r2SCAN + SOC + Boltzmann transport with a constant mean free path run on LiSrGe₂ (lithium strontium germanide) (space group Pnma), r²SCAN geometry, b < a < c setting (remark: not checked against measurements) finished: transverse orbital magnetoresistance Δρ/ρ (averaged over three axes, with field times mean free path at 100 T nm) = 2.3 %, transverse orbital magnetoresistance Δρ/ρ (averaged over three axes, with field times mean free path at 1000 T nm) = 60 %, longitudinal orbital magnetoresistance Δρ/ρ (averaged over three axes, with field times mean free path at 100 T nm) = 0.38 %, longitudinal orbital magnetoresistance Δρ/ρ (averaged over three axes, with field times mean free path at 1000 T nm) = 7.2 %
HISS run on nitrogen substituting for oxygen in amorphous indium gallium zinc oxide (In:Ga:Zn = 5:1:6), replacing O that had bonds to Zn (1.99 and 2.12 Å) and In (2.05 and 2.31 Å), n-type limit (EF at CBM), ½N₂ and ½O₂ reservoirs (remark: a learned potential made the glass; not checked against measurements, and a related check on crystals missed; one site in one model) finished: formation energy (charge +1) = 6.36 eV, formation energy (charge -1) = 4.22 eV
r2SCAN+rVV10 run on clean Si(001)-2×1, with one Ge atom just under the site, reaction SiH2Cl2(g) → SiHCl2* + H* (dissociative adsorption) at the two atoms of one dimer (bare Si and bare Si), 2.36 nm² cell finished: Si-Si distance at the transition state (a bond that the reaction forms) = 2.86 Å, H-Si distance at the transition state (a bond that the reaction forms) = 1.66 Å, Si-H distance at the transition state (a bond that the reaction breaks) = 1.62 Å, lower bound on the transition state's imaginary frequency = 83 cm-1
detailed balance with unit sticking on rev-vdW-DF2 run on Si-terminated IrSi(011) slab (axes b < a < c) carrying adsorbed SiF₂ (remark: this method missed its lab check on binding energies) finished: log10 of the desorption rate constant in s⁻¹ (200 °C) = -12.0, log10 of the desorption rate constant in s⁻¹ (300 °C) = -7.0, log10 of the desorption rate constant in s⁻¹ (400 °C) = -3.4
detailed balance with unit sticking on r2SCAN+rVV10//rev-vdW-DF2 run on F adatom on Mo(111) (remark: the same calculation in rev-vdW-DF2 missed its lab check on binding energies) finished: log10 of the desorption rate constant in s⁻¹ (200 °C) = -41.0, log10 of the desorption rate constant in s⁻¹ (300 °C) = -31.4, log10 of the desorption rate constant in s⁻¹ (400 °C) = -24.6
HSE06-D3(BJ)//r2SCAN+rVV10 run on hydroxylated α-cristobalite SiO₂(101) with 4.9 single silanols per nm², reaction O-SiH2I* + H2O → O-SiH2(OH)* + HI (co-reactant's ligand exchange; following O-H* + SiH2I2 → O-SiH2I* + HI; the grafted Si is bonded to one O of the surface), cell cross-section 1.63 nm² parallel to the surface (remark: not checked against measurements) finished: adsorption energy before reaction (negative if bound) = -0.72 eV, reaction energy (from the separated reactants to the separated products) = -0.31 eV, reaction energy (from the separated reactants to the adsorbed products, before desorption) = -0.68 eV, desorption energy of the gaseous product = 0.38 eV
r2SCAN+rVV10//rev-vdW-DF2 run on reaction CN* → C* + N* on Al-terminated γ-TiAl(110) (remark: the same calculation in rev-vdW-DF2 missed its lab check; the slab's lower magnetic state isn't used) finished: activation barrier from the adsorbed reactant = 0.91 eV
RPBE//rev-vdW-DF2 run on CHCHCHCCHCHC* dissociation to CCHCHCCHCHC* + H* at the (211) surface of rhodium finished: activation barrier from the adsorbed reactant = 0.12 eV
ωB97M-V/C-PCM//B3LYP-D4 run on aqueous cleavage of the Si-Si bond of Si(OSiH3)2(SiH3)-SiH3 (a cluster model of silicon under its native oxide) by F⁻, with 3 extra explicit water molecules and 1 M etchant, via an associative route (remark: this method missed its lab check; rough, as its top isn't a saddle) finished: Gibbs energy barrier at 25 °C (largest rise from the reactants or any minimum reached first) = 67.9 kJ/mol, log10 of the Eyring rate per bond in s⁻¹ (25 °C, 1 mol/L of etchant) = 0.9
r2SCAN+rVV10 run on polar orthorhombic (Pca21) HfO2 with Al on 6.25% of the cation sites and Ta on 6.25% of the cation sites, (001) film at 0% biaxial strain, one quasi-random Hf28Al2Ta2O64 cell, single domain, axis 1 the long one and 3 along the polarization as counted from fluorite (remark: not checked against measurements) finished: elastic constant C44 = 93 GPa, elastic constant C55 = 84 GPa, elastic constant C66 = 127 GPa
r2SCAN+rVV10 run on β-Si₃N₄(0001) with 6.0 NH₂ and 6.0 NH per nm², after replacing 4.0 NH₂ per nm² by F, simulation cell with a 1.50 nm² cross-section parallel to the surface finished: mean Bader charge before the modification (surface Si bonded to 1 F of the added atoms) = 3.22 e, mean Bader charge after the modification (surface Si bonded to 1 F of the added atoms) = 3.27 e, mean length of the intact back bonds to N before the modification (surface Si bonded to 1 F of the added atoms) = 1.723 Å, mean length of the intact back bonds to N after the modification (surface Si bonded to 1 F of the added atoms) = 1.709 Å
RPBE on r2SCAN+rVV10 geometries run on 1H-MoS₂ monolayer, free-standing, with one top-side S point vacancy and one Zr atom (remark: not checked against measurements) finished: barrier to pass through the sheet from where it lands (from above) = 5.02 eV, barrier to pass through the sheet from where it lands (from below) = 1.94 eV